Calculations on BaCaB12 (Fm-3m) with DFT (r2SCAN) yield an average Bader volume of Ba of 21.3 Å³, an average Bader volume of Ca of 13.6 Å³ and an average Bader volume of B of 9.5 Å³.
With r2SCAN+rVV10, we obtain for C15H16O3S (Pc) an average Bader volume of C of 10.2 Å³, an average Bader volume of H of 6.2 Å³, an average Bader volume of O of 15.0 Å³ and an average Bader volume of S of 16.5 Å³.
Calculations on Ca5Ge2Te2 (Cmce) with r2SCAN+rVV10 yield an average Bader volume of Ca of 15.1 Å³, an average Bader volume of Ge of 39.3 Å³ and an average Bader volume of Te of 47.9 Å³.
Calculations on C16H18Se2 (P-1) with r2SCAN+rVV10 yield an average Bader volume of C of 10.4 Å³, an average Bader volume of H of 6.6 Å³ and an average Bader volume of Se of 30.2 Å³.
With DFT (r2SCAN), we obtain for Ca3LaZn8 (R3m) an average Bader volume of Ca of 14.5 Å³, an average Bader volume of La of 24.2 Å³ and an average Bader volume of Zn of 21.5 Å³.
Calculations on C13H19ClO4 (P21) with r2SCAN+rVV10 yield an average Bader volume of C of 8.0 Å³, an average Bader volume of H of 6.6 Å³, an average Bader volume of O of 13.6 Å³ and an average Bader volume of Cl of 29.8 Å³.
With DFT (r2SCAN), we obtain for Hf4Fe5Al (P4/mmm) an average Bader volume of Hf of 14.1 Å³, an average Bader volume of Fe of 17.2 Å³ and an average Bader volume of Al of 7.8 Å³.
With DFT (r2SCAN), we obtain for Ir4Ga3Al (P4/mmm) an average Bader volume of Ir of 19.1 Å³, an average Bader volume of Ga of 9.8 Å³ and an average Bader volume of Al of 4.2 Å³.
Calculations on Fe4Ni3Pt4 (Immm) with DFT (r2SCAN) yield an average Bader volume of Fe of 10.4 Å³, an average Bader volume of Ni of 10.7 Å³ and an average Bader volume of Pt of 17.4 Å³.
Calculations on Sc5NbZn4 (P4/mmm) with DFT (r2SCAN) yield an average Bader volume of Sc of 12.3 Å³, an average Bader volume of Nb of 30.4 Å³ and an average Bader volume of Zn of 24.3 Å³.
With DFT (r2SCAN), we obtain for SrIr2GeSi (I4mm) an average Bader volume of Sr of 17.1 Å³, an average Bader volume of Ir of 22.2 Å³, an average Bader volume of Ge of 17.5 Å³ and an average Bader volume of Si of 13.1 Å³.
Calculations on La3Mn4Si4 (I-43m) with DFT (r2SCAN) yield an average Bader volume of La of 23.3 Å³, an average Bader volume of Mn of 13.9 Å³ and an average Bader volume of Si of 25.2 Å³.
With r2SCAN+rVV10, we obtain for C8H14O10S2 (P21) an average Bader volume of C of 7.5 Å³, an average Bader volume of H of 5.3 Å³, an average Bader volume of O of 16.4 Å³ and an average Bader volume of S of 5.4 Å³.
Calculations on Tl3BiPu2Te6 (C2/m) with r2SCAN+rVV10 yield an average Bader volume of Tl of 32.2 Å³, an average Bader volume of Bi of 26.8 Å³, an average Bader volume of Pu of 23.7 Å³ and an average Bader volume of Te of 42.3 Å³.
Calculations on MgIn3Bi (P-1) with r2SCAN+rVV10 yield an average Bader volume of Mg of 8.5 Å³, an average Bader volume of In of 28.9 Å³ and an average Bader volume of Bi of 35.9 Å³.
Calculations on MoPd5Au4 (P4/mmm) with DFT (r2SCAN) yield an average Bader volume of Mo of 13.8 Å³, an average Bader volume of Pd of 15.3 Å³ and an average Bader volume of Au of 17.2 Å³.
With DFT (r2SCAN), we obtain for Ti4Al2ON (P-3m1) an average Bader volume of Ti of 10.7 Å³, an average Bader volume of Al of 19.9 Å³, an average Bader volume of O of 10.3 Å³ and an average Bader volume of N of 10.9 Å³.
Calculations on Ca3Fe2O5Cl2 (I4/mmm) with r2SCAN+U+rVV10 yield an average Bader volume of Ca of 12.4 Å³, an average Bader volume of Fe of 7.5 Å³, an average Bader volume of O of 13.1 Å³ and an average Bader volume of Cl of 26.5 Å³.
With DFT (r2SCAN), we obtain for SrMgZnF6 (P-31c) an average Bader volume of Sr of 17.6 Å³, an average Bader volume of Mg of 4.4 Å³, an average Bader volume of Zn of 8.5 Å³ and an average Bader volume of F of 15.7 Å³.
Calculations on C5H6ClN3O3 (P21/c) with r2SCAN+rVV10 yield an average Bader volume of C of 9.3 Å³, an average Bader volume of H of 3.8 Å³, an average Bader volume of O of 15.4 Å³, an average Bader volume of N of 11.7 Å³ and an average Bader volume of Cl of 28.4 Å³.
Calculations on Sr3(SeO3)2I2 (C2) with DFT (r2SCAN) yield an average Bader volume of Sr of 17.9 Å³, an average Bader volume of Se of 17.3 Å³, an average Bader volume of I of 48.3 Å³ and an average Bader volume of O of 15.8 Å³.
With r2SCAN+rVV10, we obtain for La6P3Se2S (C2/m) an average Bader volume of La of 22.7 Å³, an average Bader volume of P of 32.0 Å³, an average Bader volume of Se of 33.2 Å³ and an average Bader volume of S of 30.4 Å³.
With DFT (r2SCAN), we obtain for V3C2 (P21/m) an average Bader volume of V of 9.9 Å³ and an average Bader volume of C of 10.7 Å³.
With r2SCAN+rVV10, we obtain for C20H22CuO4 (P-1) an average Bader volume of Cu of 11.8 Å³, an average Bader volume of H of 6.8 Å³, an average Bader volume of C of 9.6 Å³ and an average Bader volume of O of 14.9 Å³.